We ran PBE0-D3(BJ)//ωB97X-D3(BJ) on the reactant complex of the gas-phase oxidative addition Rh(C2H4)(acac) + H2O → RhH(C2H4)(acac)(OH) (singlet; acac: acetylacetonate) (remark: not checked against measurements) and found that its enthalpy at 298 K relative to the separated reactants is -88.9 kJ/mol.
We ran ωB97M-V//ωB97X-D3(BJ) on the reactant-side complex (gas-phase protolysis, TaI5 + N2H4 → Ta(NH2NH)I4 + HI) (singlet) (remark: not checked against measurements) and found that its enthalpy at 298 K relative to the separated reactants is -120.5 kJ/mol.